DFT results

theta-aluminum oxide, H_{i}-F_{O} associate, charge +1, spin 1/2, on the O site with 3 Al at a mean 1.83 Å, about C1 symmetry, nucleus: O with 3 Al at 1.77 to 1.87 Å, 2.28 Å from the atom with the most spin; PBEsol on HSE06 geometries (remark: this charge is never the stable one); isotropic ¹⁷O hyperfine constant A_iso -34.3 MHz; axial component of the ¹⁷O hyperfine tensor, (A∥ − A_iso)/2 -6.51 MHz; e²qQ/h for ¹⁷O 3.06 MHz; spin density integrated over the atom's Voronoi cell 0.040 electrons
monoclinic HfO2 (P21/c), Os on Hf's site, charge +3, spin 1/2, about C1 symmetry, nucleus: O with 1 Os at 1.95 Å and 3 Hf at 2.23 to 2.37 Å, 1.95 Å from the atom with the most spin; PBEsol on HSE06 geometries; isotropic ¹⁷O hyperfine constant A_iso -1.63 MHz; axial component of the ¹⁷O hyperfine tensor, (A∥ − A_iso)/2 -8.50 MHz; e²qQ/h for ¹⁷O -5.44 MHz; spin density integrated over the atom's Voronoi cell 0.050 electrons